MgLa3Pt2AuIn2 (Amm2, No. 38), Hg replacing In, 1/8 substitution
functional: PBEsol
mean density of states in a window of roughly ±0.4 eV centred on E_F: 0.640 states/eV per atom

V2W5C2N5 (P3m1, No. 156), Mo replacing W (site 4 of 5), 6.67% Mo-doped
functional: TASK
mean density of states in a window of roughly ±0.4 eV centred on E_F: 0.307 states/eV per atom